| Compound | Functional | Remark | Result |
|---|---|---|---|
| F-43m BeTe(110) on I-42d ZnSiAs2(110) | r²SCAN+rVV10 | not checked against measurements | VBM of BeTe relative to ZnSiAs₂ -0.06 eV; CBM of BeTe relative to ZnSiAs₂ 0.64 eV |
| BeTe(110)/CuBr(110) | r²SCAN+rVV10 with dielectric-dependent hybrid r²SCAN band edges | not checked against measurements | VBM of BeTe relative to CuBr 0.80 eV; CBM of BeTe relative to CuBr 0.85 eV |
| I-42d ZnSiAs2(100) on Fd-3m Ge(100), fit 3 | r²SCAN+rVV10 with HSE06 band edges | this method missed its lab check | VBM of ZnSiAs₂ relative to Ge -0.46 eV; CBM of ZnSiAs₂ relative to Ge 0.57 eV |
| CdSnP₂(110)/CdGeAs₂(110) | HSE | not checked against measurements | VBM of CdSnP₂ relative to CdGeAs₂ -0.37 eV; CBM of CdSnP₂ relative to CdGeAs₂ 0.38 eV |
| P2/c Lu2WO6(100) on P63mc AlN(11-20) | r²SCAN+rVV10 with HSE06 band edges | - | VBM of Lu₂WO₆ relative to AlN -2.61 eV; CBM of Lu₂WO₆ relative to AlN -3.51 eV |
| P63/mmc YCuO2(11-20) on R3m MoS2(0001) | r²SCAN+rVV10 with HSE06 band edges | - | VBM of YCuO₂ relative to MoS₂ -0.07 eV; CBM of YCuO₂ relative to MoS₂ 2.45 eV |
| P-31m Li2ZrF6(10-10) on P-3m1 La2O3(0001) | r²SCAN+rVV10 with HSE06 band edges | - | VBM of Li₂ZrF₆ relative to La₂O₃ -4.31 eV; CBM of Li₂ZrF₆ relative to La₂O₃ -0.60 eV |
| Pr₂O₂S(011̄1)/MgCN₂(011̄2) | r²SCAN+rVV10 with HSE06 band edges | 4f levels left out | VBM of Pr₂O₂S relative to MgCN₂ 0.78 eV; CBM of Pr₂O₂S relative to MgCN₂ -0.37 eV |
| C2/m MgV2O6(10-1) on P42/nmc ZrO2(001) | r²SCAN+rVV10 with HSE06 band edges | - | VBM of MgV₂O₆ relative to ZrO₂ 0.06 eV; CBM of MgV₂O₆ relative to ZrO₂ -1.65 eV |
| Pm-3m Sr3BiN(110) on Pnma GdGaO3(100) | r²SCAN+rVV10 with HSE06 band edges | 4f levels left out | VBM of Sr₃BiN relative to GdGaO₃ 4.86 eV; CBM of Sr₃BiN relative to GdGaO₃ -0.24 eV |
| InSb(100)/CdZnTe₂(001) [zincblende (100)], lattice match 4 | HSE | not checked against measurements | VBM of InSb relative to CdZnTe₂ 0.46 eV; CBM of InSb relative to CdZnTe₂ -0.99 eV |
| Ca₂Ge(100)/ZnWO₄(010) | r²SCAN+rVV10 with HSE06 band edges | - | VBM of Ca₂Ge relative to ZnWO₄ 3.95 eV; CBM of Ca₂Ge relative to ZnWO₄ 0.29 eV |